Calculated properties

* ZrSiO4 (I41/amd), vacancy of Si next to interstitial H, charge -3: DFT (r2SCAN) Bader effective charge of an individual O atom at a distance of 1.3 Å from the defect center -1.33 e, Bader effective charge of an individual O atom at a distance of 1.8 Å from the defect center -1.20 e, Bader effective charge of an individual O atom at a distance of 1.9 Å from the defect center -1.19 e, Bader effective charge of an individual O atom at a distance of 2.0 Å from the defect center -1.17 e, Bader effective charge of an individual Zr atom at a distance of 2.7 Å from the defect center 2.73 e, Bader effective charge of an individual Zr atom at a distance of 2.9 Å from the defect center 2.72 e
* amorphous In-Zn-O with In:Zn = 1:3, O atom (bonded to 2 In and 2 Zn; 3.48 Å from the defect) at an O vacancy (charge +2; the missing O was bonded to 1 In and 2 Zn; nearest metals Zn at 2.2 Å, In at 2.2 Å, Zn at 2.2 Å, Zn at 2.5 Å and Zn at 2.8 Å): LAK on r2SCAN geometries (remark: such values missed their lab check; a learned potential made the glass) C_Q(¹⁷O) 1.62 MHz
* Ge(100)-p(2×2) (clean, buckled dimers), band of the antisymmetric C-H stretch of CH2 bonded to C and N (the lower in wavenumber of 2 such; one mode per cell) at the reacting site after the step Hf(NEtMe)4 → Hf(NEtMe)3* + NEtMe*, 1.3 nm² cell: rev-vdW-DF2 (remark: the product may have lower forms) harmonic wavenumber 2864 cm⁻¹
* m-phase HfO₂(001) on an amorphous SiO₂ layer, Hf atom (bonded to 6 O at 2.02 to 2.81 Å; 3.1 Å from the defect's centre; 1.1 Å into the monoclinic HfO2 from the interface) at an O vacancy (charge -2; 3.4 Å into the monoclinic HfO2 from the interface) in a stack: r2SCAN ΔSCF on HSE06 geometries (remark: atoms' shifts narrowly missed their lab check; one small model of the interface; the frozen core made Hf's shifts 21% too large in test molecules) Hf 4f core-level shift (CLS) referenced to the same atom in the defect-free cell -1.36 eV